Simulation summary

crystal & space group & functional & cell volume per atom [Å^3/atom] \\
\hline
La2ScSn2 & Immm & HSE06 & 31 \\
NaBaAgSnTe$_4$ & I$\bar{4}$, no. 82 & rev-vdW-DF2 & 36 \\
Ti$_2$Mg & Cmcm, no. 63 & PBEsol & 18 \\
Hf$_3$ZrO & Pm$\bar{3}$m, no. 221 & BEEF-vdW & 19 \\